Calculated properties

Cs2SnGeCl6 (Pm) by LDA -> electron effective mass 1.45 m_e
kyanite (Al2SiO5), at 3 GPa by r2SCAN -> electron effective mass 0.42 m_e
AgCuZrS3 (Cmcm) by WC -> electron effective mass 0.37 m_e
ordered Sn0.5Ge0.5Se (Pmn21) by rev-vdW-DF2 (remark: doubtful) -> electron effective mass 0.23 m_e
CuTaS3 (Pnma), +2.4% biaxial strain in the (001) plane by PW91 -> electron effective mass 1.15 m_e
tungsten difluoride dioxide (Pmc21), +2% biaxial strain in the (100) plane, other dimensions held by LDA (remark: doubtful) -> electron effective mass 0.83 m_e
lead scandium tantalate (Pmm2) by r²SCAN+rVV10 -> electron effective mass 0.33 m_e
InAlO3 (R-3c) by PBE -> electron effective mass 0.28 m_e
Ga5AlN6 (Cm), -1.2% uniaxial strain along [010] by revPBE+D3(BJ) -> electron effective mass 0.19 m_e
ordered Hf0.25Ti0.75O2 (C2/m), +2.25% shear strain between [100] and [010] by GFN1-xTB (tight binding) (remark: doubtful) -> electron effective mass 1.31 m_e
Sn2GeSiO8 (P-4m2) by LAK -> electron effective mass 0.42 m_e
nickel phosphorus trisulfide (C2/m), +1% biaxial strain in the (001) plane, other dimensions held by r²SCAN+rVV10 (remark: doubtful) -> electron effective mass 1.81 m_e